Formula; Space group; Case; Method; Remark; ⁹¹Zr principal hyperfine coupling constant of smallest magnitude [MHz]; Zirconium-91 principal hyperfine coupling (intermediate in magnitude) [MHz]; Largest-magnitude principal value of the ⁹¹Zr hyperfine tensor [MHz]
monoclinic ZrO2; P21/c; Sc_Zr, charge +1, spin 1, about C1 symmetry, nucleus: Zr with 7 O at 2.06 to 2.25 Å, 2.19 Å from the atom with the most spin; DFT-HSE06; "a lower, rearranged state exists; the isotropic part is numerically unsure by about 3 MHz; the isotropic part lacks core polarization"; 4.89; 5.16; 5.97